DFT results

* O$_6$WY$_2$ (P2$_1$2$_1$2$_1$), for T = 300 K: DFT-r2SCAN intragranular κ$_{lat}$ along the a axis (grain size 100 nm) 2.4 W/mK, lattice thermal conductivity along the b axis within a single 100 nm grain 2.2 W/mK, single-grain lattice thermal conductivity κ$_l$ (c axis, 100 nm grain) 2.2 W/mK
* MgMnO$_6$Ti$_2$ (R3), for T = 600 K: r²SCAN+U phonon frequency at which cumulative κ$_{lat}$ reaches 50% of the total 81 cm-1, phonon frequency at which cumulative κ$_{lat}$ reaches 90% of the total 252 cm-1
* AsSbSnZn (Cc): HSE06 + spin-orbit coupling electrical conductivity per relaxation time σ/τ of the undoped material in its most conductive direction at room temperature 0.00016 ×10¹⁸ per Ω m s, electrical conductivity per relaxation time σ/τ of the undoped material in its most conductive direction at 600 K 0.034 ×10¹⁸ per Ω m s, electrical conductivity per relaxation time σ/τ of the undoped material in its most conductive direction at 900 K 0.27 ×10¹⁸ per Ω m s, undoped conductivity-to-relaxation-time ratio in the second most conductive principal direction at room temperature 9.7e-05 ×10¹⁸ per Ω m s, undoped conductivity-to-relaxation-time ratio in the second most conductive principal direction at 600 K 0.023 ×10¹⁸ per Ω m s, undoped conductivity-to-relaxation-time ratio in the second most conductive principal direction at 900 K 0.19 ×10¹⁸ per Ω m s
* wurtzite BeO (P63mc): DFT-r2SCAN mean polar LO phonon energy 137 meV